Simulation summary

* Cu3Au-type MnZn<sub>3</sub>(111) surface: r²SCAN surface energy 1.09 J/m²
* ErNi6Si4 [P-6m2]: r²SCAN (remark: 4f levels left out) calculated band gap 0.00 eV